r2SCAN ΔSCF on r2SCAN+rVV10 geometries predicts that a C atom (in C16H42N4Zr; bonded to 3 H and C; one of 8 alike) of reacted Zr(NEt2)4 (turned into C16H42N4Zr (with H2 from the slab, on O)) on α-cristobalite SiO2(101) with 4.9 single silanols per nm² (coverage 0.61 per nm²) (remark: its lab check passed, but had no case like this; other products may be lower) has a C 1s core-level binding energy (CLBE, from the surface's pre-adsorption vacuum level, aligned to one measured peak) of 290.71 eV.